1. Sc2FeCo3 in R-3m, Au substituting for Fe, 1 in 4: r²SCAN+rVV10 energy of substitution 0.08 eV
2. Rh₈Sr₃B₆ in Fmmm, No. 69, V_Rh× defect (site 1 of 3), 34-atom cell: r2SCAN mean outward NN displacement Δr around the defect 0.056 angstrom, largest atomic shift in the host crystal 0.094 angstrom
3. CrLaS₃ in Pnma, No. 62, (010) slab, 7.5 Å film: HSE06 net magnetization 0.60 μB/atom
4. Cu3Au-type InNi₃: HISS (remark: doubtful: the run may have ended in a false, metastable or unconverged electronic or spin state) highest spin magnetic moment among all atomic sites 0.570 μ_B
5. Co₇V₃ in C2/m, No. 12, (100) slab, 18.6 Å film: r2SCAN (remark: doubtful: the cells may be in different spin or electronic states, so their differences needn't come from the stated change) surface energy σ 2.99 J/m²
6. PdNbTi₂ in P4/mmm, No. 123: mBEEF N(E) within ~0.4 eV of E_F 0.973 states/eV per atom
7. Ba2PtZn2 in C2/m, Au substituting for Pt, 1 in 6: N12 N(E) within ~0.4 eV of E_F 0.660 states/eV per atom
8. AuPd₇ in Fm3̄m, No. 225, Co_Pd defect (next to 2 Au and 10 Pd), 14.3% Co: r2SCAN (remark: doubtful) lattice parameter a 7.822 angstrom, ΔV_atom/V_atom -1.963 %
9. AgPd₃Hf₂ in P4mm, No. 99, (110) slab, 7.3 Å film: PET-OMat-S (machine-learned potential) surface energy σ 1.43 J/m²
10. Ti2NiAs in P-1, Pb substituting for As, 1 in 8: PBEsol (remark: doubtful: it relaxed to a cell whose proportions differ from the given one's by over 8%) energy of substitution 2.95 eV
11. CdZn₃Ca₃ in Imm2, No. 44: r2SCAN N(E) within ~0.4 eV of E_F 0.641 states/eV per atom, G_VRH 17.37 GPa, modulus of elasticity (Hill average) 44.95 GPa, mixing enthalpy with respect to Immm Ca₃Zn₄ and Immm Ca₃Cd₄ 20.01 meV/atom, VRH Poisson's ratio 0.294, polycrystalline P-wave velocity 3.849 km/s
12. PdSrAs in P6₃/mmc, No. 194, (112̄0) slab, 8.5 Å film: r2SCAN calculated energy band gap 0.00 eV
13. CsK2ScP2O8 in P-3m1, neutral P interstitial, 28-atom cell: r2SCAN largest atomic shift in the host crystal 1.165 angstrom
14. Cd₈Se₃STe₄ in Pm, No. 6: Stillinger-Weber (force field) G_VRH 24.70 GPa, modulus of elasticity (Hill average) 63.22 GPa, highest Gamma-point phonon wavenumber of the calculated cell 337.8 1/cm, mixing enthalpy with respect to R3m Cd₂SeTe and R3m Cd₂STe 0.735 meV/atom, VRH Poisson's ratio 0.280, polycrystalline P-wave velocity 3.750 km/s
15. Au₂VNb₃ in Amm2, No. 38: PBEsol K_0 194 GPa
16. CrB-type YGe in Cmcm, (110) surface, 3.9 Å film: HSE12s+SOC workfunction 2.71 eV
17. Co₆PdFe₂ in C2/m, No. 12: r2SCAN formation energy from the elements 0.00 eV per atom
18. Cd₂BeSeTe₂ in Imm2, No. 44, (010) slab, 4.3 Å film: PBEsol calculated energy band gap 1.64 eV
19. Sc₂Te, (100)-oriented film, about 8 Å thick: PBEsol lattice parameter a 3.893 angstrom, b 10.46 angstrom, mean nearest-neighbour distance 2.918 angstrom, thickness d from the bottommost to the topmost atom 5.260 angstrom
20. Ti₃MnC₂As₂ in P3m1, No. 156, B_C defect (next to 3 Mn and 3 Ti), 1 in 8: r2SCAN lattice parameter a 3.204 angstrom, cell parameter along the c axis 11.56 angstrom, average distance from the dopant site to its 6 nearest neighbors 2.180 angstrom, ΔV_atom/V_atom 0.604 %
21. Cu₃Ni in P4/mmm, No. 123, (110) slab, 3.5 Å film: r2SCAN (remark: doubtful) N(E) within ~0.2 eV of E_F 0.613 states/eV per atom
22. HgTeCl in P-1: PET-OMAD-S+D3(BJ) (machine-learned potential) formation energy from the elements -0.38 eV per atom
23. Zn₂Ca₂Sr in P4/mbm, No. 127, Ga_Zn defect, 1 in 12: BEEF-vdW N(E) within ~0.4 eV of E_F 0.836 states/eV per atom
24. BaBe2N2 in I4/mcm, (101) surface, 4.7 Å film: r2SCAN calculated E_g^dir 2.136 eV
25. Zr₅S₂Se₈ in P1̄, No. 2: rVV10 calculated largest eigenvalue gap in the neighborhood of the Fermi level 0.315 eV, calculated energy gap between occupied and unoccupied states 0.315 eV
26. NbTeS in P2/m, No. 10: vdW-DF3-opt2 (remark: doubtful: it includes the strain energy of another functional's geometry) mixing enthalpy with respect to P3̄m1 NbTe₂ and P3̄m1 NbS₂ -6.889 meV/atom
27. TlCdCrCl6 in P312: MACE-MPA-0 (machine-learned potential) elastic stiffness c44 4.68 GPa, VRH Poisson's ratio 0.312, polycrystalline P-wave velocity 2.521 km/s, transverse wave speed c_T in a polycrystalline solid 1.317 km/s, θ_D from elastic constants 140.4 K
28. PdSr₂Ge₂ in C2/m, No. 12, (010) slab, 6.6 Å film: r2SCAN mean nearest-neighbour distance 2.716 angstrom, geometric slab thickness excluding atomic radii 4.705 angstrom, minimum nearest-neighbour distance 2.336 angstrom
29. chalcopyrite AlAgS₂ in I4̄2d, No. 122: r2SCAN formation energy from the elements -0.92 eV per atom
30. Sn3Si5Ge8 in R3m, neutral Sn vacancy (site 1 of 3), 48-atom cell: HSE06 N(E) within ~0.4 eV of E_F 0.121 states/eV per atom
31. Pd₂Ti in I4/mmm, No. 139, Nb_Pd defect, 1 in 18: r2SCAN lattice parameter a 3.221 angstrom, cell parameter along the c axis 8.905 angstrom, average distance from the dopant site to its 14 nearest neighbors 2.908 angstrom, ΔV_atom/V_atom 1.119 %
32. AuZr₄As in P4/mcc, No. 124, (101) slab, 8.4 Å film: LDA N(E) within ~0.2 eV of E_F 1.075 states/eV per atom